Computed values

- tetragonal SrFe2PAs (I4mm), neutral Sr monovacancy, 25-atom cell, from the pure elements: LDA (remark: doubtful: it includes the strain energy of another functional's geometry) formation energy 3.4 eV
- TaNbWCo9 (Amm2), neutral Ta-on-Co antisite (next to 8 Co, 2 Nb, 1 Ta and 1 W), 24-atom cell, from the pure elements: r2SCAN formation energy 1.3 eV
- AlB3N3As (Pm), neutral N vacancy (site 2 of 3), 32-atom cell, from the pure elements: HSE06 (remark: doubtful: it includes the strain energy of another functional's geometry) formation energy 3.4 eV
- tetragonal La2Ag3CuSn4 (P-4m2), neutral Sn monovacancy (site 3 of 3), 30-atom cell, from the pure elements: r2SCAN (remark: doubtful: it includes the strain energy of another functional's geometry) formation energy 1.0 eV
- tetragonal Ta2Ru5Co (P4/mmm), neutral Ru monovacancy (next to 8 Ru and 4 Ta), 32-atom cell, from the pure elements: r2SCAN+rVV10 (remark: doubtful: it includes the strain energy of another functional's geometry) formation energy 2.7 eV
- tetragonal BaGa3Si (I4mm), neutral Ga monovacancy (5-fold site), 45-atom cell, from the pure elements: r2SCAN formation energy 1.4 eV
- hexagonal Ba3AlN3 (P6_3/m), neutral Ba monovacancy, 42-atom cell, from the pure elements: HSE06 (remark: doubtful: it includes the strain energy of another functional's geometry) formation energy 5.0 eV
- rhombohedral Ti2NbTa2C5 (R-3m), neutral Ta monovacancy, 40-atom cell, from the pure elements: r2SCAN+SOC formation energy 5.7 eV
- rhombohedral WSiC2 (R3m), neutral W monovacancy, 28-atom cell, from the pure elements: r2SCAN formation energy 2.3 eV
- trigonal Sn3Ge3Se5Te (P3m1), neutral Sn monovacancy (site 1 of 3), 36-atom cell, from the pure elements: r2SCAN formation energy 1.0 eV
- Hf2Pt9Ga (P4/mmm), neutral Hf vacancy, 24-atom cell, from the pure elements: r2SCAN formation energy 5.6 eV
- tetragonal CsNi2F6 (I4_1/amd), neutral Cs monovacancy, 36-atom cell, from the pure elements: r2SCAN+rVV10 (remark: doubtful: it includes the strain energy of another functional's geometry) formation energy 6.1 eV
- hexagonal LaZrNi8B2 (P6/mmm), neutral B monovacancy, 36-atom cell, from the pure elements: r2SCAN+rVV10 formation energy 1.2 eV
- trigonal RbCdInCl6 (P312), neutral native Cl interstitial, 27-atom cell, from the pure elements: HSE06 formation energy 1.0 eV
- monoclinic Hf3ZrS6Se2 (Pm), neutral native S interstitial, 24-atom cell, from the pure elements: rev-vdW-DF2 (remark: doubtful: it includes the strain energy of another functional's geometry) formation energy 1.1 eV
- tetragonal Rh2PtSn (P4/mmm), neutral Sn monovacancy, 32-atom cell, from the pure elements: r2SCAN formation energy 3.5 eV
- Ge5Si7 (P-4m2), neutral Si vacancy (site 3 of 4), 48-atom cell, Ge-rich: LDA (remark: doubtful: it includes the strain energy of another functional's geometry) formation energy 3.1 eV
- tetragonal TaNi2Al3 (P4/mmm), neutral Ni monovacancy, 24-atom cell, from the pure elements: BEEF-vdW (remark: doubtful: it includes the strain energy of another functional's geometry) formation energy 1.2 eV
- orthorhombic KGa3 (F222), neutral Ga monovacancy (4-fold site), 24-atom cell, K-rich: PET-OMat-S+D3(BJ) (machine-learned potential) formation energy 0.7 eV
- trigonal LaPt4Ni (P-31m), neutral Pt monovacancy (8-fold site), 36-atom cell, from the pure elements: SevenNet-0 (machine-learned potential) formation energy 1.5 eV
- triclinic LaAu9Zn3 (P-1), neutral native Au interstitial, 26-atom cell, from the pure elements: r2SCAN formation energy 1.4 eV
- cubic RuRhAlSi (F-43m), neutral Ru-on-Al antisite, 32-atom cell, from the pure elements: HSE06 (remark: doubtful: it includes the strain energy of another functional's geometry) formation energy 3.5 eV
- trigonal RuRh2Ga3 (P-3m1), neutral Rh monovacancy (site 3 of 3), 36-atom cell, from the pure elements: HSE06 (remark: doubtful: it includes the strain energy of another functional's geometry) formation energy 2.5 eV
- CaScSe2 (P4/nmm), neutral Sc-on-Se antisite (next to 1 Ca and 5 Sc), 32-atom cell, from the pure elements: HSE06 (remark: doubtful: it includes the strain energy of another functional's geometry) formation energy 6.7 eV
- hexagonal Zr6MnIn2 (P-62m), neutral Mn-on-In antisite, 27-atom cell, from the pure elements: r2SCAN+rVV10 formation energy 2.2 eV
- tetragonal Nb2VAu2 (I4/mmm), neutral vanadium-on-Au antisite, 25-atom cell, from the pure elements: r2SCAN+SOC (remark: doubtful: it includes the strain energy of another functional's geometry) formation energy 1.1 eV
- orthorhombic Zn8S4Se3Te (Pmm2), neutral Zn monovacancy (site 4 of 5), 32-atom cell, from the pure elements: SevenNet-0 (machine-learned potential) formation energy 2.6 eV
- ScBiSb2Se6, neutral Sb monovacancy (6-fold site) in a sheet, 20-atom cell, from the pure elements: PET-OMAD-S (machine-learned potential) formation energy 2.5 eV
- tetragonal Y2TaNbSi2 (P-4m2), neutral H interstitial defect, 24-atom cell, from the pure elements: r2SCAN formation energy -1.0 eV
- Cd5S2Se3 (Cm), neutral Se vacancy (site 1 of 3), 30-atom cell, from the pure elements: r2SCAN formation energy 3.0 eV
- tetragonal Ag6Cu (I4/mmm), neutral Cu monovacancy, 35-atom cell, Cu-rich: PBEsol formation energy 0.6 eV
- tetragonal BaLaCuO4 (I4mm), neutral Cu monovacancy, 35-atom cell, from the pure elements: r2SCAN formation energy 3.1 eV